Simulation summary

Formula	Method	Polycrystalline longitudinal elastic wave velocity vl [km/s]	S-wave velocity of the polycrystalline material [km/s]	Debye temperature from elastic constants [K]	experimental value
zincblende mercury sulfide	CHGNet 0.3.0 (machine-learned potential)	3.297	1.393	156.4	HgS (cinnabar, P3121): longitudinal speed of sound = 2.4 km/s, transverse speed of sound = 1.27 km/s; HgS (phase not stated): Debye temperature = 152 K (calorimetric, extrapolated to 0 K)